Simulation summary

Au$_{2}$SnBi (space group Pmmn, No. 59), (100)-oriented surface, 6.6 Å thick film / HISS+SOC / near-Fermi-level density of states (DOS, window half-width ≈ 0.2 eV): 0.499 states/eV per atom
Ti$_{3}$Co$_{2}$Al$_{3}$ (space group P$\bar{6}$2m, No. 189), (10$\bar{1}$0)-oriented surface, 17.4 Å thick film / WC / near-Fermi-level density of states (DOS, window half-width ≈ 0.2 eV): 0.710 states/eV per atom